DFT results

Formula, Symmetry, Case, Method, Remark, Result
HfSn2, P6222, (11-21) surface, r2SCAN meta-GGA, "on (11−21), next to Hf", barrier to splitting adsorbed H2O in r2SCAN 0.57 eV; transition-state energy for splitting H2O in r2SCAN -0.481 eV
FeCo2Sn3, Pmma, (010) surface, r2SCAN meta-GGA, "on the FeCo2Sn side of (010), O next to Fe, H to Co and Fe", barrier to splitting adsorbed H2O in r2SCAN 0.74 eV; barrier to splitting gaseous H2O in r2SCAN 0.43 eV; transition-state energy for splitting H2O in r2SCAN 0.431 eV